r²SCAN gives the (113) surface of LiScCo2Pd2Sn2 in P4mm a surface energy of 1.38 J/m2.
GGA-PBEsol predicts that the (100) surface of V2Fe4BeSi in P4/mmm (no spin) has a surface energy of 3.31 J/m2.
r²SCAN predicts that the (110) surface of MgMn2B4 in Immm has a surface energy of 2.12 J/m2.
r²SCAN predicts that the monoclinic Li2Mn(SO4)2 (100) surface has a surface energy of 0.55 J/m2.